| Formula | Symmetry | Method | Threshold energy for direct absorption of 1 per micrometer [eV] | Calculated offset of the absorption onset above the band gap [eV] | Threshold energy for direct absorption of 10 per micrometer [eV] | Direct-transition absorption coefficient α(589 nm) [per μm] | Ideal solar conversion efficiency of a 0.5 micron thick PV cell without phonon-assisted absorption [%] |
|---|---|---|---|---|---|---|---|
| CsK2At3 | P-3m1 | r²SCAN shifted to the HSE06 gap + SOC | 3.14 | 0.02 | 4.40 | 0.00 | 3.0 |
| HgAl2Br8 | C2/m | r²SCAN+rVV10 shifted to the HSE06 gap | 3.40 | 0.22 | 3.66 | 0.00 | 1.7 |